CuSbTe2 (R-3m)
functional: r2SCAN+D3(BJ)-ATM+SOC
density of electronic states g(E) within roughly 0.2 eV on either side of the Fermi level: 0.330 states/eV per atom
Fermi-surface average of v_F: 8.403 10⁵ m/s